1. cubic Mo in Im-3m, no. 229, cleavage through a sheet of interstitial H in the (110) plane, 3.56 H atoms/nm² (1 per 4 primitive surface cells), charge-neutral supercell, cleaved between atomic layers 2.23 Å apart: r²SCAN (remark: not checked against measurements) change in rigid work of separation per H atom relative to the pure crystal -1.12 eV, ideal cleavage strength (rigid separation) 36.3 GPa, relative change in cohesive strength (peak traction) vs. the pure crystal -8.5 %
2. hexagonal AlN in P63mc, no. 186, cleavage through a sheet of interstitial H in the (10-10) plane, wurtzite, 1.62 H atoms/nm² (1 per 4 primitive surface cells), charge-neutral supercell, cleaved across an interlayer spacing of 1.79 Å, both faces terminated by Al and N: r²SCAN (remark: not checked against measurements) change in rigid work of separation per H atom relative to the pure crystal -1.13 eV, ideal cleavage strength (rigid separation) 43.0 GPa, relative change in cohesive strength (peak traction) vs. the pure crystal -3.5 %
3. InP in F-43m, cleavage through a sheet of interstitial H in the (110) plane, 8.11 H per nm² or 2 per primitive cell of the plane, neutral cell, cut between atomic planes 2.09 Å apart, with In and P outermost on both sides: r2SCAN+rVV10 on r2SCAN geometries (remark: not checked against measurements; the guests' form in the crystal is probably only metastable) change in rigid work of separation per H atom relative to the pure crystal -0.06 eV, critical stress σ_c for rigid cleavage, estimated at the r²SCAN peak-stress opening 14.6 GPa, relative shift of the maximum traction from the pure-crystal value, estimated at the opening of maximum traction in r2SCAN -3.3 %
4. cubic Al in Fm-3m, no. 225, cleavage through a sheet of interstitial H in the (111) plane, Γ_H = 29.04 nm⁻² (2 per primitive 2D cell), cell charge q = 0, cleaved between atomic planes spaced by 2.30 Å: r2SCAN+rVV10 on r2SCAN geometries (remark: not checked against measurements; the guests by themselves already part the crystal) change in rigid work of separation per H atom relative to the pure crystal -0.05 eV, critical stress σ_c for rigid cleavage, estimated at the r²SCAN peak-stress opening 11.8 GPa, relative shift of the maximum traction from the pure-crystal value, estimated at the opening of maximum traction in r2SCAN -15.6 %
5. cubic Cu in Fm-3m, no. 225, cleavage through a sheet of interstitial H in the (111) plane, Γ_H = 18.09 nm⁻² (1 per primitive 2D cell), cell charge q = 0, cleaved between atomic planes spaced by 2.06 Å: RPBE on rescaled r2SCAN geometries (remark: not checked against measurements) change in rigid work of separation per H atom relative to the pure crystal -0.25 eV, critical stress σ_c for rigid cleavage, estimated at the r²SCAN peak-stress opening 13.8 GPa, relative shift of the maximum traction from the pure-crystal value, estimated at the opening of maximum traction in r2SCAN -20.1 %
6. cubic Pt in Fm-3m, no. 225, cleavage through a sheet of interstitial H in the (111) plane, 3.72 H atoms/nm² (1 per 4 primitive surface cells), charge-neutral supercell, cleaved between atomic layers 2.27 Å apart: RPBE on rescaled r2SCAN geometries (remark: not checked against measurements) change in rigid work of separation per H atom relative to the pure crystal -0.90 eV, critical stress σ_c for rigid cleavage, estimated at the r²SCAN peak-stress opening 19.6 GPa, relative shift of the maximum traction from the pure-crystal value, estimated at the opening of maximum traction in r2SCAN -16.6 %
7. hexagonal Si3N4 in P63/m, no. 176, cleavage through a sheet of interstitial H in the (10-10) plane, structure type: β-Si3N4, 9.06 H/nm² = 2 per in-plane primitive cell, net cell charge: 0, interlayer distance at cut: 1.24 Å, termination: Si on both sides: r2SCAN+rVV10 on r2SCAN geometries (remark: not checked against measurements) change in rigid work of separation per H atom relative to the pure crystal -2.62 eV, critical stress σ_c for rigid cleavage, estimated at the r²SCAN peak-stress opening 29.0 GPa, relative shift of the maximum traction from the pure-crystal value, estimated at the opening of maximum traction in r2SCAN -49.6 %
8. hexagonal Co in P63/mmc, no. 194, cleavage through a sheet of interstitial H in the (0001) plane, 6.37 H atoms/nm² (1 per 3 primitive surface cells), charge-neutral supercell, cleaved between atomic layers 1.98 Å apart: RPBE on rescaled PBEsol geometries (remark: not checked against measurements) change in rigid work of separation per H atom relative to the pure crystal -0.66 eV, peak tensile stress in unrelaxed cleavage, approximated by the stress at PBEsol's peak-stress opening 26.7 GPa, relative change in cohesive strength vs. the pure crystal (estimated at the separation where the PBEsol traction peaks) -7.7 %
9. Ge in Fd-3m, cleavage through a sheet of interstitial H in the (111) plane, 3.58 H per nm² or 1 per 2 primitive cells of the plane, neutral cell, cut between atomic planes 2.46 Å apart: r2SCAN+rVV10 on r2SCAN geometries (remark: not checked against measurements; may be of another magnetic state) change in rigid work of separation per H atom relative to the pure crystal -2.09 eV, critical stress σ_c for rigid cleavage, estimated at the r²SCAN peak-stress opening 10.0 GPa, relative shift of the maximum traction from the pure-crystal value, estimated at the opening of maximum traction in r2SCAN -45.4 %
10. cubic Ir in Fm-3m, no. 225, cleavage through a sheet of interstitial H in the (111) plane, 3.91 H atoms/nm² (1 per 4 primitive surface cells), charge-neutral supercell, cleaved between atomic layers 2.22 Å apart: r2SCAN+rVV10 on r2SCAN geometries (remark: not checked against measurements) change in rigid work of separation per H atom relative to the pure crystal -1.40 eV, critical stress σ_c for rigid cleavage, estimated at the r²SCAN peak-stress opening 38.9 GPa, relative shift of the maximum traction from the pure-crystal value, estimated at the opening of maximum traction in r2SCAN -13.7 %
11. cubic GaAs in F-43m, no. 216, cleavage through a sheet of interstitial H in the (110) plane, 8.8 H nm⁻² = 2 H per 2D primitive cell, cell charge q = 0, layer spacing d = 2.00 Å at the cut, both sides (Ga + As)-terminated: r2SCAN+rVV10 on r2SCAN geometries (remark: not checked against measurements; the guests' form in the crystal is probably only metastable) change in rigid work of separation per H atom relative to the pure crystal -0.14 eV, critical stress σ_c for rigid cleavage, estimated at the r²SCAN peak-stress opening 16.2 GPa, relative shift of the maximum traction from the pure-crystal value, estimated at the opening of maximum traction in r2SCAN -6.2 %